First-principles data

r²SCAN on r²SCAN+rVV10 geometries run on pristine monoclinic HfO₂(1̄11), O atom (bonded to C) of intact adsorbed CO, surface coverage 0.76 nm⁻² finished: Bader charge of O (ground state) = -1.11 e
DFT (PBEsol) run on amorphous SiO2 with 4.1 OH per nm², band of the antisymmetric N-C stretch of CH3 bonded to N (mixed with the rock of CH3 bonded to N; one mode per cell) at the reacting site before the step O-H* + (O)2Hf(C5H5)(NMe2)* → (O)3Hf(C5H5)* + HNMe2 (earlier: HfCp(NMe2)3 binds at O-H and loses NMe2 as HNMe2, then the grafted group loses NMe2 as HNMe2 to another O-H), 1.5 nm² cell (remark: one small patch, and a learned potential made the glass) finished: mean length of the stretching bonds = 1.449 Å